We ran HSE06 ΔSCF on r2SCAN+rVV10 geometries on a surface Al atom (bonded to 5 O, and to O of the adsorbate; 2.0 Å below the adsorbate-free surface's top heavy atom) beside intact adsorbed butanal on OH-terminated amorphous Al₂O₃ (7.2 OH nm⁻²) (surface concentration Γ = 0.90 nm⁻²) (remark: one small patch, and a learned potential made the glass; the surface is metastable, as it has a lower form; its calibration, in a metal, may not carry over) and found that its core-level Al 2p3/2 binding energy (from the vacuum level of the adsorbate-free surface, calibrated to one measured line) is 79.81 eV.